Simulation summary

[r2SCAN meta-GGA] SrAuCdGe2 [#119]: DOS within ~0.2 eV of EF = 0.218 states/eV per atom
[TPSS] Na2Sc2As2O [#139], +3.6% uniaxial strain along [001]: DOS within ~0.2 eV of EF = 0.090 states/eV per atom